First-principles data

| compound | symmetry | case | theory | static dielectric constant used in AMSET | effective polar optical phonon energy [meV] |
|---|---|---|---|---|---|
| K2Na2Sn2Sb2IBr | R3m | temperature: 600, bands: hse06, carriers: electrons, doping: 19 | phonons at Γ and the response to a field (r2SCAN+rVV10) | 10.4 | 18 |
| Mg4GeO6 | R-3m | temperature: 300, bands: hse06, carriers: electrons, doping: 19 | phonons at Γ and the response to a field (r2SCAN) | 13.0 | 54 |
| Mg3Cd5Se16 | R-3 | temperature: 600, bands: hse06, carriers: holes, doping: 19 | phonons at Γ and the response to a field (r2SCAN+rVV10) | 13.2 | 21 |
| InSiTe3 | R-3 | temperature: 600, bands: hse06, carriers: electrons, doping: 19 | phonons at Γ and the response to a field (r2SCAN+rVV10) | 16.9 | 17 |
| chalcopyrite CuBTe2 | - | temperature: 900, bands: hse06, carriers: electrons, doping: 19 | phonons at Γ and the response to a field (r2SCAN) | 11.5 | 37 |
| platinum(II) iodide | Pnnm | temperature: 600, bands: hse06, carriers: electrons, doping: 19 | phonons at Γ and the response to a field (r2SCAN) | 6.3 | 5 |
| KInSb4 | C2 | temperature: 600, bands: hse06, carriers: electrons, doping: 19 | phonons at Γ and the response to a field (r2SCAN+rVV10) | 14.0 | 14 |
| MgZn3Te4 | I-42m | - | phonons at Γ and the response to a field (r2SCAN+rVV10) | 9.5 | 27 |